Ge_Ga near the SiO₂/GaN polar-face interfaces, 3.2 Å into the GaN from interface 1, the Ga face, (0001), of GaN against SiO2 by hybrid DFT (HSE06) (remark: one site in one model; this method missed its lab check) => (+1/0) charge transition level above the VBM of GaN 2.93 eV
F_N near the Si₃N₄/GaN polar-face interfaces, 3.2 Å into the GaN from interface 1, the Ga face, (0001), of GaN against Si3N4 by HISS (remark: one site in one model; the same calculation in HSE06 missed its lab check) => (+2/0) charge transition level above the VBM of GaN 2.99 eV
F on N's site with added H near the interface of Al2O3 on GaN(0001), 0.4 Å into the GaN from interface 1, the Ga face, (0001), of GaN against Al2O3 by DFT (r2SCAN) (remark: one site in one model; a metastable level in HSE06; the same calculation in HSE06 missed its lab check) => (+3/+2) charge transition level above the VBM of GaN 1.69 eV, (+2/+1) charge transition level above the VBM of GaN 0.34 eV